Simulation summary

compound; space group; system; functional; result
Ge₂S₃Sn₂Te; Pmmm; -; PET-OMat-S (machine-learned potential); E_f -0.2 eV atom⁻¹
Pb₂Pd; I4/mcm; -; r2SCAN; DOS near EF (about ±0.2 eV) 0.484 states/eV per atom
BN; -; two-dimensional (2D) nanosheet, in-plane εxx = εyy = +3%; Tersoff (force field); "strain energy 50.78 meV per atom; average in-plane stress (tensile positive) 9.342 N/m"
MgO₆Zn₅; P3m1; (0001) biaxial strain, ε = +1%; CHGNet 0.3.0+D3(BJ) (machine-learned potential); "strain energy 1.295 meV per atom; half-trace of the in-plane stress tensor (compression negative) 1.690 GPa"